First-principles data

With LDA, we obtain for monoclinic Hf₀.₂₅Zr₀.₇₅O₂ (P21/c) alloyed with Ge at 3.12% of the metal sites (stress-free, one quasi-random Zr24Hf7GeO64 cell) a tr(ε^S)/3 (static, relative) of 19.0, a smallest principal static relative permittivity, strain-clamped of 15.7, an intermediate principal static κ at fixed strain of 19.6 and a greatest principal value of the static relative permittivity tensor at zero strain change of 21.7. Calculations on a 5-layer stack of MoS2 in AbA BcB CaC BcB CbC stacking (sites lettered from the bottom, anions in capitals) with HSE06 on r²SCAN+rVV10 geometries (remark: not checked against measurements) yield an E_v(Γ) vs. top-surface vacuum level of -5.734 eV, a VBM weight on layer 1 from the bottom of 4 %, a VBM weight on layer 2 from the bottom of 25 %, a VBM weight on layer 3 from the bottom of 43 %, a VBM weight on layer 4 from the bottom of 24 % and a VBM weight on layer 5 from the bottom of 4 %. Calculations on an F atom (bonded to Ta, and to Al of the surface) of intact adsorbed TaF5 on amorphous Al2O3 with 7.2 OH per nm² (coverage 0.90 per nm²) with r²SCAN+rVV10 (remark: one small patch, and a learned potential made the glass; the surface is metastable, as it has a lower form; a bond of the surface opens) yield a length of the F–Ta bond of 2.15 Å, an interatomic distance of the F-Al bond (adsorbate to substrate) of 1.79 Å and a height above the topmost non-hydrogen atom of the adsorbate-free surface of -0.2 Å. With r²SCAN ΔSCF on r²SCAN+rVV10 geometries, we obtain for a surface Ru atom (bonded to 6 Al and 4 Ru, and to O and C of the adsorbate; 0.1 Å above the adsorbate-free surface's top heavy atom; one of 2 alike) beside reacted tricarbonyl(2,3-dimethylbutadiene)ruthenium (split into C8H10O2Ru (on Al and Ru) and CO (on Ru)) on clean RuAl(110) (coverage 1.00 per nm²) (remark: its lab check passed, but had no case like this; other products may be lower) a Ru 3d5/2 core-level shift with respect to the substrate line of 0.21 eV, a Ru 3d5/2 core-level shift excluding final-state screening, relative to the same line of the substrate of 0.31 eV and a screening component of the substrate-referenced ruthenium 3d5/2 binding-energy shift of -0.10 eV.